(001) Pd5V2 surface [C2/c], slab thickness = 7.0 Å by r2SCAN meta-GGA => net moment 0.47 μB per atom
TlFe2Se2 [I4/mmm] by r2SCAN meta-GGA (remark: doubtful: it relaxed to a cell whose proportions differ from the given one's by over 8%) => net moment 1.40 μB per atom
IrMnCaGe2 [I-4m2] by r2SCAN meta-GGA => net moment 0.58 μB per atom
PtFe3B4 [Imm2] by DFT-LDA => net moment 0.42 μB per atom
(110) CoRuMnV surface [F-43m], slab thickness = 8.2 Å by optB86b-vdW (remark: doubtful) => net moment 1.00 μB per atom
Ga4CuCo5 [P4/mmm] by r2SCAN+rVV10 => net moment 0.30 μB per atom
(11-20) GaZnMn4C2 surface [P-6m2], slab thickness = 7.1 Å by DFT (PBEsol) => net moment 0.99 μB per atom
(10-11) Ni6Fe surface [R-3], slab thickness = 12.3 Å by DFT (PBEsol) => net moment 0.94 μB per atom